Calculated properties

Within r²SCAN with HSE06 band edges, interstitial O in M-type LuTaO4 (C2/c) (in the growth that favours it most) (remark: further charges may be stable) is found to have an E_form (E_F at midgap) of 2.71 eV.
O on P's site in BaCuSi2P3 (P21/m) (site 4f at 0.38 0.55 0.25) was studied in r²SCAN with HSE06 band edges, where its charge-state transition level (+/-) referenced to the VBM equals 0.74 eV and its charge-state transition level (+/-) under the CBM equals 0.40 eV.